First-principles data

| compound | case | theory | remark | result |
|---|---|---|---|---|
| oxidation of the Ge–H bond in GeH$_{3}$-H by H$_{2}$O$_{2}$ in aqueous solution | +3 explicit H2O, 1 M etchant, 1-step oxidation | LC-ωPBE-D3(BJ)/SMD//B3LYP-D4 | this method missed its lab check; B3LYP-D4 and ωB97M-V disagree, so the saddle may be misplaced; ωB97M-V's barriers for Ge and SiGe are far above those from measured etch rates | Gibbs energy of activation at 25 °C taken as the largest increase from the reactants or any preceding minimum 194.5 kJ/mol; log10 of the pseudo-first-order Eyring rate constant per bond in s⁻¹ at 25 °C and 1 mol/L etchant -21.3 |
| aqueous Ge-O scission with the HF/H$_{3}$O⁺ pair as the etchant (Ge(OH)$_{3}$-OGeH$_{3}$ cluster for GeO$_{2}$) | associative mechanism, not the lowest pathway located, 3 additional explicit waters, preformed etchant complex at 1 mol/L | PBE0-D3(BJ)/SMD//B3LYP-D4 | this method missed its lab check | Gibbs energy of activation at 25 °C taken as the largest increase from the reactants or any preceding minimum 40.5 kJ/mol |
| aqueous cleavage of the Si-O bond of SiH(SiH3)2-OH (a cluster model of silicon) by HF with H3O⁺ | 3 additional explicit water molecules, 1 M preassociated etchant, associative pathway | r2SCAN-D4/SMD//B3LYP-D4 | this method missed its lab check | Gibbs energy of activation at 25 °C taken as the largest increase from the reactants or any preceding minimum 44.5 kJ/mol; log10 k (Eyring, per bond, k in s⁻¹, 25 °C, 1 M preassociated etchant) 5.0 |
| the aqueous cleavage of the Si-O bond of Si(OH)3-OH by H2O2 (keeping its O-O bond) | 3 further explicit waters, etchant at 1 mol/L, associative path | DLPNO-CCSD(T)/CBS//B3LYP-D4 plus ωB97M-V/SMD solvation | this method missed its lab check | Gibbs energy of activation at 25 °C taken as the largest increase from the reactants or any preceding minimum 84.4 kJ/mol; log10 of the pseudo-first-order Eyring rate constant per bond in s⁻¹ at 25 °C and 1 mol/L etchant -2.0 |